Computed values

HfZrO4 (Pc), N on O's site next to Ta on Hf's site, polar orthorhombic phase, Hf and Zr in alternate (001) planes, charge +1, spin 1/2, on the O site with 2 Hf and 1 Zr at a mean 2.11 Å, about C1 symmetry, nucleus: O with 1 Ta at 2.15 Å, 2 Zr at 2.17 to 2.31 Å, 1 Hf at 2.18 Å and 1 O at 2.46 Å, 2.63 Å from the atom with the most spin by HSE06 (remark: this charge is never the stable one) -> smallest-magnitude principal value of the ¹⁷O hyperfine tensor -11.4 MHz, ¹⁷O principal hyperfine coupling constant (middle by magnitude) -11.6 MHz, principal component of A(¹⁷O) with the largest absolute value -34.1 MHz, core-polarization contribution to the ¹⁷O isotropic hyperfine coupling constant 5.91 MHz
alpha-Al2O3 (R-3c), Bi on Al's site, charge +1, spin 1/2, about C3 symmetry, nucleus: O with 4 Al at 1.83 to 2.00 Å, 4.2 Å from the atom with the most spin, mean of 3 alike by HSE06 -> smallest-magnitude principal value of the ¹⁷O hyperfine tensor -3.54 MHz, ¹⁷O principal hyperfine coupling constant (middle by magnitude) -3.61 MHz, principal component of A(¹⁷O) with the largest absolute value -9.52 MHz, core-polarization contribution to the ¹⁷O isotropic hyperfine coupling constant 1.47 MHz
monoclinic hafnium oxide (P2₁/c, #14), hafnium-site lutetium neighboring hafnium-site zirconium (Lu_Hf–Zr_Hf), charge 0, spin 1/2, about C1 symmetry, nucleus: O with 3 Hf at 2.04 to 2.17 Å, 2.7 Å from the atom with the most spin by HSE06 -> smallest-magnitude principal value of the ¹⁷O hyperfine tensor 0.80 MHz, ¹⁷O principal hyperfine coupling constant (middle by magnitude) 1.27 MHz, principal component of A(¹⁷O) with the largest absolute value -36.0 MHz, core-polarization contribution to the ¹⁷O isotropic hyperfine coupling constant 10.4 MHz
rock salt magnesium oxide, magnesium-site titanium neighboring a vacancy on the magnesium sublattice (Ti_Mg–V_Mg), charge -2, spin 1, about C2v symmetry, nucleus: O with 6 Mg at 2.07 to 2.18 Å, 4.7 Å from the atom with the most spin, mean of 4 alike by HSE06 -> smallest-magnitude principal value of the ¹⁷O hyperfine tensor -0.19 MHz, ¹⁷O principal hyperfine coupling constant (middle by magnitude) -0.20 MHz, principal component of A(¹⁷O) with the largest absolute value -0.57 MHz, core-polarization contribution to the ¹⁷O isotropic hyperfine coupling constant 0.02 MHz